Calculated properties

compound	case	theory	remark	result
OH-terminated amorphous SiO2 (4.1 OH nm⁻²)	reaction C4H10O3P* + H2 → BuPO3H2 + H* at a full inhibitor layer of butylphosphonic acid (bound by BuPO3H2 + OH* → PC4H10O3* + H2O; 3.4 per nm²), supercell area of 1.45 nm²	HSE06-D3(BJ)//r²SCAN+rVV10	r2SCAN+rVV10 missed its lab check on layers' densities and losses; one patch of a glass that a learned potential made; the slab has a lower form	activation barrier from the adsorbed state 1.46 eV; ΔE‡ relative to the separated reactants 1.32 eV; adsorbed-product state energy with respect to the isolated reactants 0.42 eV; reaction energy between isolated reactants and isolated products 1.84 eV; energy cost of desorbing the volatile by-product 1.42 eV
Si(111) with one F on each top Si atom	etch step (*Si)3SiF + H2O(g) + H2O(g) → (*Si)3Si(OH) + HF(g) + H2O(g) (H2O replacing F, with a second H2O as the proton's relay), cell area 1.15 nm²	r²SCAN+rVV10	this method missed its lab check on barriers	activation energy from the adsorbed state 0.33 eV; saddle-point energy relative to the separated reactants -0.54 eV; reverse activation energy from the adsorbed products 0.14 eV; overall activation barrier including product desorption (maximum energy increase from any state to a subsequent one) 1.15 eV